DFT-PBEsol run on hexagonal elemental ruthenium (P6_3/mmc, no. 194), randomly distributed Sb_Ru substitutional defects, N_defects/N_sites = 12.0/100 finished: typical Sb–Sb NN distance = 2.95 Å, typical interatomic distance from antimony to the closest ruthenium atom = 2.63 Å, typical Ru–Ru NN distance = 2.59 Å
DFT-PBEsol run on cubic wolfram (Im-3m, no. 229), randomly distributed Sb_W substitutional defects, N_defects/N_sites = 3.0/100 finished: typical Sb–Sb NN distance = 5.35 Å, typical interatomic distance from antimony to the closest tungsten atom = 2.77 Å, typical W–W NN distance = 2.71 Å